DFT results

At the r²SCAN+rVV10 shifted to the HSE06 gap level, C$_{13}$H$_9$BF$_2$N$_2$O [Cc] shows a principal index of refraction at λ = 589 nm with vibration direction 28° from c of 1.63, a real part of the refractive index at 589 nm with the electric field 49° off the a axis of 2.75 and a RI at 589 nm (along b) of 2.83.
According to r²SCAN, Ti$_3$Mn$_2$Co [P4/mmm] has an unscreened plasma frequency of 4.21 eV, an RMS Fermi velocity of 3.92 ×10⁵ m/s, a resistivity–mean free path product (ρλ) of 12.0 ×10⁻¹⁶ Ω m², a min. plasma freq. of 3.35 eV, a maximum plasma frequency of 4.58 eV and a best-axis ρλ of 9.90 ×10⁻¹⁶ Ω m².